| Compound | Symmetry | Method | Result |
|---|---|---|---|
| P2-NaCoO2 | P63/mmc | r2SCAN+U | wave-like tunneling fraction of the lattice thermal conductivity at 300 K from the Boltzmann transport equation with r2SCAN+U 0.0 %; lowest directional κL at 300 K (r²SCAN+U) 12.51 W m⁻¹ K⁻¹; r2SCAN+U anisotropy ratio (max/min) of the lattice thermal conductivity at 300 K 4.2; mean phonon Γ/ω (r2SCAN+U, 300 K) 0.8 %; 4-phonon to total scattering rate ratio τ_4ph⁻¹/τ_tot⁻¹ for heat-carrying modes (phonon BTE, r2SCAN+U, 300 K) 8 %; largest principal value of the r2SCAN+U BTE lattice thermal conductivity tensor at 300 K 52.95 W m⁻¹ K⁻¹ |
| AlWO₄ | C2/m, monoclinic | r2SCAN+U | wave-like tunneling fraction of the lattice thermal conductivity at 300 K from the Boltzmann transport equation with r2SCAN+U 1 %; lattice thermal conductivity along the least conductive direction at 300 K (BTE, r2SCAN+U) 18.78 W m⁻¹ K⁻¹; r2SCAN+U Boltzmann-transport phonon thermal conductivity anisotropy factor (highest/lowest direction) at T = 300 K 2.35; average phonon linewidth-to-frequency ratio at 300 K from the Boltzmann transport equation with r2SCAN+U 0.9 %; 4-phonon to total scattering rate ratio τ_4ph⁻¹/τ_tot⁻¹ for heat-carrying modes (phonon BTE, r2SCAN+U, 300 K) 2 %; largest principal value of the r2SCAN+U BTE lattice thermal conductivity tensor at 300 K 44.16 W m⁻¹ K⁻¹ |